Task: estimate the AFQMC result for SeTe2 in P1.
Answer: E<sub>coh</sub> 2.453 eV/atom

Task: estimate the AFQMC result for AsP5 in Cm.
Answer: E<sub>coh</sub> 3.392 eV/atom

Q: What does AFQMC give for MgCaC<sub>4</sub> in Cmmm, orthorhombic?
A: The E<sub>coh</sub> is 5.517 eV/atom.

When AgGaSe2 (I-42d) is measured, the cohesive energy is 3.651 eV per atom (mass spectrometry).
Q: What does AFQMC give for silver gallium selenide in C2, monoclinic?
A: The E<sub>coh</sub> is 3.260 eV/atom.

Task: estimate the AFQMC result for CuBO<sub>2</sub> in C2/c, monoclinic.
Answer: E<sub>coh</sub> 5.491 eV/atom

Task: estimate the AFQMC result for Li<sub>3</sub>H<sub>3</sub>As<sub>2</sub> in Pm, monoclinic.
Answer: E<sub>coh</sub> 2.576 eV/atom

Q: What does AFQMC give for SrGeN<sub>2</sub> in I-42d, tetragonal?
A: The E<sub>coh</sub> is 4.558 eV/atom.

Q: What does AFQMC give for SbP<sub>3</sub> in R3, rhombohedral?
A: The E<sub>coh</sub> is 3.162 eV/atom.

Q: What does AFQMC give for InBaGeH in P3m1, trigonal?
A: The E<sub>coh</sub> is 3.229 eV/atom.

Task: estimate the AFQMC result for calcium disulfide in I4/mcm, tetragonal.
Answer: E<sub>coh</sub> 4.223 eV/atom

Q: What does AFQMC give for GaAl<sub>2</sub>As<sub>2</sub>Bi in Cm, monoclinic?
A: The E<sub>coh</sub> is 3.442 eV/atom.

Experimentally, BaF2 (Fm-3m) has a cohesive energy of 5.31 eV per atom (heats of formation).
Task: estimate the AFQMC result for cubic BaF2 in Fm-3m (started as fluorite).
Answer: E<sub>coh</sub> 5.364 eV/atom

Q: What does AFQMC give for ordered K<sub>0.5</sub>Li<sub>0.5</sub>O in P6<sub>3</sub>/mmc, hexagonal?
A: The E<sub>coh</sub> is 3.332 eV/atom.

Task: estimate the AFQMC result for Li4OI2 in I4/mmm.
Answer: E<sub>coh</sub> 3.383 eV/atom

Q: What does AFQMC give for Cd<sub>2</sub>MgS<sub>3</sub> in P-3m1, trigonal?
A: The E<sub>coh</sub> is 3.200 eV/atom.

Task: estimate the AFQMC result for Li<sub>2</sub>CsF<sub>3</sub> in I4/mmm, tetragonal.
Answer: E<sub>coh</sub> 4.173 eV/atom